compound, space group, case, method, calculated band gap [eV]
Mg3Ag3Zn2, Immm, "(010) surface, 11.2 Å film", HSEsol, 0.00
KNa2P, -, "(110)-oriented film, ca. 8 Å thick, in the ordered crystal's own setting, outermost Na sites occupied by Li", HSE, 0.80